With HSE06-D3(BJ)//r2SCAN+rVV10 with a ωB97M-V cluster correction, we obtain for the etch step (*O)3Si(CH3) + HCl(g) → (*O)3SiCl + CH4(g) (HCl replacing CH3) on α-cristobalite SiO2(101) with 4.9 single silanols per nm² (1.63 nm² cell) (remark: not checked against measurements) a reactant adsorption energy (negative if bound) of -0.46 eV.